formula & symmetry & case & functional & result \\
\hline
La4Au3Ge & Pmm2 & - & HISS & atomic volume 28.1 A^3/atom \\
GeSSe & P-3m1 & - & rVV10 & modulus of rigidity (Hill average) 16.62 GPa; Young's modulus (Voigt–Reuss–Hill average) 43.55 GPa; C11 105.2 GPa; C12 43.29 GPa; C13 20.96 GPa; C33 32.44 GPa \\
MgCd2Hg2Te5 & R3m & +2% (0001) biaxial strain, out-of-plane dimension fixed & PET-OMat-S+D3(BJ) (machine-learned potential) & lowest optical phonon frequency at Γ (imaginary shown as negative) 16.53 1/cm \\
NaCuInGaTe4 & I-4 & - & vdW-DF-cx & formation energy -0.32 eV per atom \\